Calculated properties

compound  space group  theory  remark  incompressibility [GPa]
Ag3Cu4  R-3m  MACE-MPA-0 (machine-learned potential)  -  105
tetragonal MnFe2CuTe4  P-42m  MACE-MPA-0 (machine-learned potential)  not the ground state; doubtful: it relaxed to a cell whose proportions differ from the given one's by over 8%  17
orthorhombic Ti5Nb4  Fmmm  PET-MAD-S 1.6 (machine-learned potential)  doubtful: it relaxed to a cell whose proportions differ from the given one's by over 8%  111
Ti3Fe3As2P  P-6  MACE-MPA-0 (machine-learned potential)  -  183